We ran HSE06-D3(BJ)//r²SCAN+rVV10 on the reaction N (adatom) + Si (top layer) → N (top layer) + Si (adatom) (an adatom's exchange into the top layer) on clean Si(001)-2×1 at an in-plane strain of +3.0% (2.51 nm² simulation cell) (remark: not checked against measurements; a bare dimer is flat rather than buckled in some state; its electronic state is in doubt; on this stretched face a flat dimer may be lower) and found that its activation energy E_a is 1.27 eV and its activation energy of the reverse reaction starting from an intermediate is 0.96 eV.
When an O vacancy near the interface of HfO2 on Si(001) (6.6 Å into the amorphous HfO2 from interface 2, the lower (001) face of Si against HfO2, at a site bonded to 3 Hf) is calculated with HSE06 (remark: one site in one model; a metastable level; this method missed its lab check; includes rebonding), the vertical charge transition level above the Si VBM (charge 0 → +1) is -0.05 eV, the Franck-Condon shift in the final state of the 0 → +1 charge transition is 1.17 eV and the configuration coordinate displacement ΔQ for the +1/0 transition is 10.3 amu^½ Å.
When anti-site disordering in Re2Al (I4/mmm) (chemical long-range order 0.74 on a scale from 0 for random to 1 for ordered, stationary atoms, mean over directions) is calculated with r²SCAN + Kubo-Greenwood on PBEsol geometries (remark: not checked against measurements; a cell changed shape, which a film might not allow), the ρ_0 is 213 μΩ cm.
We ran r²SCAN + Boltzmann transport with a constant mean free path on NbIr (Pmma) (r2SCAN-relaxed structure, b < c < a) (remark: this method missed its lab check) and found that its ordinary R_H (B ∥ a, B → 0, 295 K) is 0.064 ×10⁻¹⁰ m³/C, its 295 K ordinary Hall coeff. (low field, B along b, − for electrons, + for holes) is 1.45 ×10⁻¹⁰ m³/C, its initial slope dρ_H/dB of the ordinary Hall resistivity at 295 K for B ∥ c (negative if electron-like) is 0.972 ×10⁻¹⁰ m³/C and its orientationally averaged weak-field ordinary Hall coefficient at 295 K is 0.828 ×10⁻¹⁰ m³/C.
We ran PBEsol on F interstitial migration in zinc-blende aluminum arsenide (F-43m) (path: the lowest for long-range travel, charge -1) (remark: not checked against measurements) and found that its lowest eigenvalue of the saddle-point elastic dipole tensor relative to the orientation-averaged ground state (positive for lattice expansion) is -3.4 eV, its middle principal value of the elastic dipole difference between the transition state and the orientational average of the ground state, positive for expansion is -3.0 eV and its ΔP_max, largest principal elastic dipole of the transition state after subtracting the orientation-averaged ground-state dipole (positive for dilatation of the crystal) is 8.2 eV.
When Si–O bond cleavage in SiF3-OGe(OH)3 (a cluster model of SiGe oxide) by aqueous HF2⁻ (plus 3 explicit H2O, etchant conc. 1 M, proceeding associatively on a path other than the lowest found) is calculated with ωB97M-V/C-PCM//B3LYP-D4 (remark: this method missed its lab check; rough, as a constrained structure stands in for a saddle), the Gibbs energy of activation at 25 °C taken as the largest increase from the reactants or any preceding minimum is 27.7 kJ/mol.
When the aqueous oxidation of the Si-H bond of Si(AsH2)(SiH3)(OH)-H (a cluster model of silicon with arsenic) by H2O2 (reactants plus 3 explicit H2O, etchant conc. 1 M, multistep oxidative route) is calculated with ωB97M-V/C-PCM//B3LYP-D4 (remark: this method missed its lab check; the change with temperature is unreliable), the log10 of the reaction rate per bond in 1/s from the Eyring equation at 80 °C with 1 M etchant is -8.3.
When a Pca2_1 ZrO2 (011) slab in vacuum (8 cation layers) (c is the polar axis, O adatoms bound as peroxide, 3 per 38 Å² on each surface) is calculated with LDA on r²SCAN+rVV10 geometries (remark: not checked against measurements), the total energy of the corresponding bulk phase relative to the bulk m-phase (P21/c) is 40.1 meV per cation and the vacuum level difference between the polar faces (positive minus negative) is -0.75 eV.
When a threefold-coordinated Si atom bonded to two O and one Si near the interface of SiO2 on Si0.75Ge0.25(110) strained to the in-plane lattice constant of Si (1.4 Å into the amorphous SiO2 from interface 1, total charge 0, reaction: Si-H + HF → Si-F + H2) is calculated with r²SCAN (remark: one path at one site in one model; not checked against measurements), the initial-state energy E_IS referenced to the isolated neutral passivated dangling bond and HF(g) is -0.38 eV, the transition-state energy relative to the isolated neutral passivated site and gas-phase HF is 1.07 eV and the ΔE_rxn (separated reactants → separated products) is -1.53 eV.
When rock-salt HfN (Fm-3m) (r2SCAN structure) is calculated with LAK + Boltzmann transport with a constant relaxation time (remark: the same calculation in r2SCAN missed its lab check on Hall coefficients for a constant mean free path), the ordinary R_H (295 K, B → 0) is -1.23 ×10⁻¹⁰ m³/C.
We ran r²SCAN+rVV10 on the reaction Zr* + 4 F* + HCl(g) → Zr vacancy + ZrF3Cl(g) + HF(g) at a top Zr atom (originally bonded to 6 F) on beta-ZrF4 (-111) (in-plane supercell area: 1.80 nm2) (remark: this method missed its lab check on which materials etch) and found that its energy of the overall reaction per atom removed is 2.94 eV.
We ran ωB97M-V//ωB97X-D3(BJ) on the reaction Sc(OH)3⁺(g) → Sc(OH)2(g) + OH⁺(g) (remark: not checked against measurements) and found that its dissociation energy (T = 0 K) is 8.31 eV.
When the reaction [C4H9S]* + Ti(NMe2)4 → NMe2* + [C4H9S]Ti(NMe2)3 (Ti(NMe2)4 = tetrakis(dimethylamido)titanium) at a full inhibitor layer of butanethiol (bound by BuSH + OH* → C4H9S* + H2O; 2.7 per nm²), less one molecule per cell, on amorphous TiO2 with 4.1 OH per nm² (1.46 nm² cell, gas at 10 Pa) is calculated with transition-state theory on HSE06-D3(BJ)//r²SCAN+rVV10 (remark: not checked against measurements; no saddle was found; one patch of a glass that a learned potential made; the adsorbed product is only the whole precursor, with a bridging ligand; the products lie above the transition state; with estimated vibrations), the log10 of the site-normalized net reaction rate in s⁻¹ at 150 °C, with competing channels neglected is -1.0, the log10 of the site-normalized net reaction rate in s⁻¹ at 250 °C, with competing channels neglected is 1.7 and the log10 of the site-normalized net reaction rate in s⁻¹ at 350 °C, with competing channels neglected is 2.0.
When an isolated pair of neutral He and In atoms (lowest electronic state found, spin-unrestricted) is calculated with scalar-relativistic r²SCAN, the difference between the numbers of majority- and minority-spin electrons at 0.3 Å is 3, the difference between the numbers of majority- and minority-spin electrons at 0.35 Å is 3, the difference between the numbers of majority- and minority-spin electrons at 0.4 Å is 3, the difference between the numbers of majority- and minority-spin electrons at 0.45 Å is 3, the difference between the numbers of majority- and minority-spin electrons at 0.5 Å is 3 and the difference between the numbers of majority- and minority-spin electrons at 0.6 Å is 3.
When a perovskite SrHfO3 supercell of 8 formula units with 1 Hf replaced by Al and 1 H added interstitially (minimum-energy configuration among those sampled, fully optimized, P1 symmetry, a ≤ b ≤ c in pseudocubic notation) is calculated with PBEsol on r²SCAN+rVV10 geometries (remark: not checked against measurements), the average strontium Born charge along a is 2.50 e, the average Born effective charge of Sr along the b axis is 2.54 e, the mean strontium Born dynamical charge along c is 2.56 e, the average hafnium Born charge along a is 5.69 e, the average Born effective charge of Hf along the b axis is 5.30 e and the mean hafnium Born dynamical charge along c is 5.65 e.
When MoO2(CH3)Br adsorbed on the Mo(321) surface is calculated with rev-vdW-DF2 (remark: some starts fell apart, so it may be short-lived), the minimum Mo-Mo bond length between adsorbate and surface is 2.61 Å, the minimum bond length from adsorbed-species bromine to surface molybdenum is 2.66 Å, the minimum bond length from adsorbed-species carbon to surface molybdenum is 2.41 Å, the minimum bond length from adsorbed-species hydrogen to surface molybdenum is 2.11 Å, the minimum bond length from adsorbed-species oxygen to surface molybdenum is 1.98 Å and the Mo–Br bond length in the adsorbate is 2.61 Å.